DFT results

[r2SCAN + Boltzmann transport] Cl-covered hcp Ru(10-10), coverage of one Cl atom per surface cell, slab cut with the second layer 0.78 Å beneath the top one, 92 Å² in-plane cell (remark: this method missed its lab check): drift-momentum loss fraction 1 − p on electron scattering (specular = 0) = 0.630, (ρ_film − ρ_0)·t/2 for a thick film with two identical surfaces, averaged over current directions = 4.26 μΩ cm nm, one surface's contribution to (ρ − ρ_0)d in a thick film with current along [1-210] = 5.28 μΩ cm nm, one surface's contribution to (ρ − ρ_0)d in a thick film with current along [0001] = 3.23 μΩ cm nm, diffuse-scattering cross-section of a single defect = 16.2 Å², increase in ρt over the clean surface, normalized to 1 defect per nm² = 1.10 μΩ cm nm
[r2SCAN on HSE06 geometries] α-Al2O3 (R-3c), Si on Al's site next to a vacancy of O, charge 0, spin 1/2, about C1 symmetry, nucleus: Si with 3 O at 1.78 to 1.93 Å, part of the defect and with the most spin (remark: this charge is never the stable one): spin-up minus spin-down electron count in the atom's Voronoi cell = 0.259 electrons
[r2SCAN on HSE06 geometries] alpha-quartz SiO2 (P3221), interstitial Fe, charge +2, spin 2, about C1 symmetry, nucleus: Fe with 5 O at 2.00 to 2.31 Å, part of the defect and with the most spin: spin-up minus spin-down electron count in the atom's Voronoi cell = 3.689 electrons
[TASK on r2SCAN geometries] ZnO:In (P63mc, [In] = 1.2×10²¹ cm⁻³, 2.78% of Zn sites), regularly spaced neutral dopants, constrained to the pristine r2SCAN cell, no SO coupling (remark: not checked against measurements): n/N_D = 1
[r2SCAN+rVV10] bare Mo(110), full inhibitor layer of benzenethiol (bound by PhSH → C6H5* + S* + ½ H2), 1.54 nm² cell, 2.0 molecules per nm² (remark: the first product reacted further; this form may be reached only by further steps): average C-Mo distance in the surface bonds = 2.34 Å, mean Bader charge of the largest adsorbed fragment of a molecule = -1.37 e, change in the cell's dipole moment from the uninhibited surface (positive if its positive end points outward) = 0.65 e Å
[ωB97M-V//ωB97X-D3(BJ)] the gas-phase dissociative electron attachment e⁻ + i-Si4H10 → SiH(SiH3)2 + SiH3⁻ (remark: not checked against measurements): thermochemical threshold at 0 K = 1.74 eV
[r2SCAN+rVV10] a 4-atom Ag cluster on TiN(111), with a full layer of NH in the places of the next N, lowest flat-lying form (remark: an idealized termination): r_min(Ag-Ag) within the cluster = 2.65 Å, shortest adsorbate–H(surface) distance = 2.50 Å, overall charge state of the cluster from Bader charge analysis = -0.15 e, Σm_Hirshfeld over the cluster atoms (spin only) = 0.2 Bohr magnetons, E_adh (vs. isolated cluster at its as-adsorbed geometry, positive if bound) = 1.35 eV
[r2SCAN molecular dynamics] initially bare W(110), then modified (added O: 7.1 per nm²), recoil ejection of O from the surface, kick along the outward normal to the O atom, which has 3 O-W bonds to the surface and is outermost, 0.85 nm² cell at 0 K, one trajectory after a recoil of 7.773 eV: perpendicular kinetic energy E_⊥ of O at 5.77 fs = 6.04 eV, perpendicular kinetic energy E_⊥ of O at 12.93 fs = 3.16 eV, perpendicular kinetic energy E_⊥ of O at 23.18 fs = 1.58 eV, perpendicular kinetic energy E_⊥ of O at 34.53 fs = 0.96 eV, perpendicular kinetic energy E_⊥ of O at 51.78 fs = 0.59 eV
[r2SCAN] amorphous In-Ga-Zn-O (In:Ga:Zn = 1:4:1), Ga atom (neighbours O at 1.81, 1.83, 1.83 and 1.86 Å; nearest metal Zn at 3.07 Å; 4.37 Å from the defect) at an O vacancy (charge +1; the missing O was bonded to 2 Ga and 1 Zn; nearest metals Zn at 1.8 Å, Ga at 1.8 Å, Ga at 2.3 Å, Zn at 3.5 Å and In at 3.6 Å) (remark: a learned potential made the glass; this form is never the stable one in HSE06): s-orbital spin population in the atom's PAW sphere = 0.003 electrons, p component of the local spin magnetization in the PAW sphere = 0.003 electrons, local d spin magnetization in the PAW sphere = 0.001 electrons
[scalar-relativistic r2SCAN] an isolated pair of neutral Ru and Xe atoms, lowest electronic state found, relative to the separate atoms (remark: not checked against measurements): interatomic potential energy U(r) at r = 0.8 Å = 662.7 eV, interatomic potential energy U(r) at r = 0.9 Å = 420.9 eV, interatomic potential energy U(r) at r = 1 Å = 273.8 eV, interatomic potential energy U(r) at r = 1.1 Å = 178.6 eV, interatomic potential energy U(r) at r = 1.2 Å = 117.4 eV, interatomic potential energy U(r) at r = 1.3 Å = 77.47 eV
[HSE06] alpha-beryllium oxide, Ni in an interstitial position, using elemental reference phases for the atomic chemical potentials (remark: a lower state may be missing; a hybrid suits this metal reservoir poorly; not checked against measurements): midgap formation energy = 7.62 eV, most stable charge state with the Fermi level at midgap = 1 e, formation energy (charge +3, Fermi level at VBM) = -0.98 eV, formation energy (charge +2, Fermi level at VBM) = -0.88 eV, formation energy (charge +1, Fermi level at VBM) = 2.84 eV, formation energy (charge 0, Fermi level at VBM) = 8.19 eV
[LAK on r2SCAN geometries] amorphous In-Ga-Zn oxide (In:Ga:Zn = 1:3:6), O atom (neighbours Ga at 1.92 Å (which has 4 O), Zn at 1.96 Å (4 O), In at 2.09 Å (5 O); 1.95 Å from the defect) at an O vacancy (charge +1; the missing O was bonded to 1 In, 2 Ga and 1 Zn; nearest metals Ga at 1.7 Å, Zn at 1.9 Å, In at 2.5 Å, Ga at 2.7 Å and Ga at 3.0 Å) (remark: not checked against measurements; a learned potential made the glass; it may ionize in a larger cell; this form is never the stable one in HSE06): ¹⁷O Fermi contact term = -101 MHz, ¹⁷O hyperfine tensor eigenvalue closest to zero = -94.0 MHz, principal ¹⁷O hyperfine coupling constant of intermediate magnitude = -94.0 MHz, largest-magnitude principal component of the oxygen-17 hyperfine interaction = -115 MHz
[r2SCAN] SiGe:In (F-43m, N_In = 8.7×10²⁰ cm⁻³, 3.7% of Ge sites), chemically ordered alloy, periodic neutral impurities, r2SCAN lattice of the undoped host, spin-orbit coupling neglected (remark: not checked against measurements): free holes per dopant = 1
[r2SCAN + Landauer transport] fcc Cu(111) / bcc Mo(110) junction, minimum-energy structure of 3 small models, bottom layer first, surface-cell ratio 10:8, strain ≤ 0.9%, close-packed rows misoriented by 6°, random exchange of about 50 at.% between the two interface planes (remark: this method missed its lab check on sharp joins of pure metals; the mixing is imposed, and needn't be stable): resistance–area product (RA) = 1.17 fΩ m², average probability that an electron coming from the lower Cu is reflected = 56.1 %, mean reflection coefficient for electrons arriving from the top Mo layer = 58.1 %, ballistic Landauer conductance per unit area = 0.4871 ×10¹⁵ S/m²
[binary-encounter-Bethe (BEB) theory on Hartree-Fock orbitals with an ωB97M-V threshold] gaseous AlH2(NCO), name: dihydrido(isocyanato)aluminium (remark: not checked against measurements): 100 eV total electron ionisation (EI) cross-section = 7.40 Å², 200 eV total electron ionisation (EI) cross-section = 5.98 Å², 500 eV total electron ionisation (EI) cross-section = 3.57 Å², 1000 eV total electron ionisation (EI) cross-section = 2.18 Å²
[ωB97M-V//r2SCAN+rVV10] HCl/GaAs(110), clean surface, undissociated, 0.74 molecules/nm² (remark: the same calculation in r2SCAN+rVV10 missed its lab check; at best metastable, as a reacted form is lower in r2SCAN+rVV10): binding energy to the surface (negative if bound) = -0.35 eV
[r2SCAN+rVV10] Ti-doped m-ZrO₂ (P21/c), 6.25 cat% Ti, in-plane lattice fixed to the polar phase's (111) plane at -1% biaxial strain, most stable orientation of this phase, one Zr₃₀Ti₂O₆₄ special quasirandom structure (remark: the monoclinic phase is strongly distorted): effective coordination number of Ti = 5.2, mean bond length at Ti sites = 1.957 Å, effective coordination number of Zr = 6.3, mean bond length at Zr sites = 2.125 Å, effective coordination number of O = 3.2, mean bond length at O sites = 2.115 Å
[harmonic transition-state theory on r2SCAN+rVV10//rev-vdW-DF2] C₂H₂(ads) → 2 CH(ads) on Ni(111) (remark: the same calculation in rev-vdW-DF2 missed its lab check on barriers): 200 °C forward rate constant, log10(k/s⁻¹) = 0.8, 300 °C forward rate constant, log10(k/s⁻¹) = 2.9, 400 °C forward rate constant, log10(k/s⁻¹) = 4.4, log10 of the backward rate constant in site⁻¹ s⁻¹ at 300 °C and unit coverages = 7.2, log10 of the reactive sticking coefficient at 300 °C = 0.0
[PBE0-D3(BJ)] gaseous Ga(iPr-fmd), iPr-fmd: N,N'-diisopropylformamidinato: magnitude of the dipole moment = 1.87 D, HOMO level = -5.87 eV, calculated frontier orbital energy gap = 4.79 eV, E_ZPVE = 564.0 kJ mol⁻¹, S°(298 K) = 476 J/(mol K), calculated harmonic wavenumber of the strongest IR absorption band = 1631 cm-1
[r2SCAN+rVV10//rev-vdW-DF2] reaction Mo(cyclo[CCHCHCHCH])* → Mo* + cyclo[CCHCHCHCH]* on Si-terminated tetragonal MoSi2(112) (remark: this method puts whole depositions too far uphill): reaction energy E_rxn, non-interacting separate adsorbates = 2.21 eV
[HSE06] oxygen-vacancy–nitrogen complex near the interface of an amorphous Al₂O₃ film on amorphous InGaZn₄O₇, 2.2 Å into the a-InGaZn₄O₇ from interface 1 (remark: one site in one model; the glass itself may hold the carrier; the passivant doesn't stay bonded at the defect; includes a wider rearrangement of the stack; this method missed its lab check): defect level (+4/+3) above E_V of a-InGaZn₄O₇ = 0.74 eV
[r2SCAN] amorphous In-Ga-Zn oxide (In:Ga:Zn = 2:2:1), Zn atom (bonded to 4 O; 2.93 Å from the defect) at interstitial H (charge +1; as a hydroxyl; nearest metals Zn at 2.4 Å, In at 2.4 Å, Zn at 2.6 Å, Ga at 2.7 Å and Zn at 2.9 Å) (remark: such values missed their lab check; a learned potential made the glass): electric quadrupole interaction constant C_Q(⁶⁷Zn) = -15.0 MHz, asymmetry η_Q of the quadrupole coupling tensor = 0.77
[optB88-vdW//rev-vdW-DF2] cyclo[CH₂CH₂CHCHCH] adsorbate on CsCl-type RuSi(110), Ru/Si-terminated (remark: the same calculation in rev-vdW-DF2 missed its lab check): formation energy (reference species: CH₄(g), H₂(g)) = 4.43 eV
[r2SCAN-D4//ωB97X-D3(BJ)] gaseous SiCpF3, name: (cyclopentadienyl)trifluorosilane (remark: not checked against measurements; the ion is at best metastable): AEA = -0.08 eV, vertical electron detachment energy of the anion = 2.18 eV
[RPBE on r2SCAN geometries] titanium disilicide (TiSi₂) (Fddd), Pt dopant on a Si site, chemical potentials bounded by the elemental phases or spontaneous vacancy formation, competing compounds not considered (remark: not checked against measurements): solution energy of Pt under Ti-rich conditions, relative to bulk Pt = -0.17 eV, solution energy of Pt under Si-rich conditions, relative to bulk Pt = 0.61 eV
[transition-state theory with Eckart tunneling on CCSD(T)//ωB97X-D3(BJ)] gas-phase abstraction pathway from SiH₂(CH₃)₂ + OH to SiH(CH₃)₂ + H₂O (remark: this method's rates of abstraction were about tenfold off measurements; overstated, as the saddle lies below the reactants): log10 of the high-pressure-limit rate constant (cm³ molecule⁻¹ s⁻¹) at 100 °C = -11.0, log10 of the high-pressure-limit rate constant (cm³ molecule⁻¹ s⁻¹) at 200 °C = -11.0, log10 of the high-pressure-limit rate constant (cm³ molecule⁻¹ s⁻¹) at 300 °C = -11.1, log10 of the high-pressure-limit rate constant (cm³ molecule⁻¹ s⁻¹) at 400 °C = -11.1
[PBE0-D3(BJ)//ωB97X-D3(BJ)] ionizing electron–CHF₂OCH₃ collision in the gas phase that yields the CHF₂ cation, a neutral OCH₃ fragment and 2 free electrons, parent molecule: difluoromethyl methyl ether: thermochemical threshold at 0 K = 12.85 eV
[ωB97M-V//ωB97X-D3(BJ)] reaction GaH₂I(g) + e⁻ → GaHI(g) + H⁻(g) (remark: not checked against measurements): thermochemical threshold at 0 K = 2.48 eV
[HISS] c-silicon, substitutional Te dopant, total magnetization (μB): 0 for q = +2, 1 for q = +1 (remark: such values missed their lab check): emission linewidth at 0 K for electron capture by the +2 charge state = 0.07 eV, luminescence band width at 0 K for capture of a hole by the defect with charge +1 = 0.08 eV
[HSE06 on r2SCAN geometries] amorphous InGaZnO₄ quenched at 270 K/ps, In atom (bonded to 5 O at 2.12 to 2.19 Å), pristine, quenched model 1 (remark: such values missed their lab check, which had only other elements; a learned potential made the glass; the sign means little, as η is near 1): QCC C_Q for In-115 = -182 MHz
[scalar-relativistic MP2] an isolated pair of neutral Sr and Cd atoms, lowest electronic state found, relative to the separate atoms (remark: not checked against measurements): interatomic potential energy U(r) at r = 1.8 Å = 12.11 eV, interatomic potential energy U(r) at r = 2 Å = 6.939 eV, interatomic potential energy U(r) at r = 2.2 Å = 4.156 eV, interatomic potential energy U(r) at r = 2.4 Å = 2.433 eV, interatomic potential energy U(r) at r = 2.6 Å = 1.360 eV, interatomic potential energy U(r) at r = 2.8 Å = 0.719 eV
[r2SCAN] interstitial O at the Σ5 (210)[001] symmetric tilt grain boundary in fluorite NiSi2, most stable site, one solute atom per 1.30 nm²: shortest O-Si distance from the solute = 1.71 Å, shortest O-Ni distance from the solute = 2.14 Å, net atomic charge of the O solute (Bader) = -1.66 e, Voronoi volume of the O solute = 14.1 Å³